Simulation summary

Within HSEsol, As substituting for Ge in Mg4Ir2GeSi (space group P-6m2) (1 in 4) is found to have a density of states N(E) averaged over approximately EF ± 0.4 eV of 0.163 states/eV per atom. a Rb5AgAs2(11-20) slab (space group R-3m) (8.9 Å film) was studied in r²SCAN+rVV10+SOC, where its electron affinity (EA) equals 2.42 eV. A neutral Sc-site vacancy (site 5 of 6) in Sc6InAlN8 (space group Cm) (32-atom cell) was studied in HSE06 hybrid DFT, where its theoretical largest gap near EF equals 2.045 eV and its theoretical E_LUMO − E_HOMO equals 0.000 eV. Within TASK, an UPb2TeO8(001) slab (space group P21/c) (11.9 Å film) is found to have a valence band maximum below the vacuum level of 6.06 eV. Within r2SCAN meta-GGA, a Cu2HgSiS3Se(010) slab (space group Cm) (15.5 Å film) is found to have a theoretical smallest valence-to-conduction band gap at the same k-point of 0.905 eV. AgIn4 (space group I4/m) was studied in mTASK, where its density of states N(E) averaged over approximately EF ± 0.2 eV equals 0.390 states/eV per atom. Within HSE06 hybrid DFT, a Mg2Ag3In(11-20) slab (space group P-3m1) (7.0 Å film) (remark: doubtful: it includes the strain energy of another functional's geometry) is found to have a surface energy σ of 0.79 J/m². A Cl substitutional on S (site 2 of 3) in V2S3 (space group P-1) (1 in 18) was studied in r2SCAN meta-GGA, where its density of states N(E) averaged over approximately EF ± 0.4 eV equals 0.415 states/eV per atom, its near-EF spin polarization equals 94.57 %, its net μ_spin per cell equals 25 μ_B and its maximum atom-resolved spin moment equals 2.040 μ_B. Within r²SCAN+SOC, W4Pt5Cu (space group P4/mmm) is found to have a theoretical energy band gap of 0.00 eV. A neutral Ir-on-Y antisite in Y2Ir3Ga (space group R-3m) (48-atom cell, from the pure elements) was studied in optB88-vdW (remark: doubtful: it includes the strain energy of another functional's geometry), where its E_form equals 2.56 eV. A neutral Ag-site vacancy in Pt4AgZn5 (space group P4/mmm) (40-atom cell) was studied in r²SCAN+SOC, where its density of states N(E) averaged over approximately EF ± 0.4 eV equals 0.232 states/eV per atom. Within PET-MAD-S 1.6 (machine-learned potential), trirutile Li2GeF6 is found to have an E_f of -2.98 eV atom⁻¹.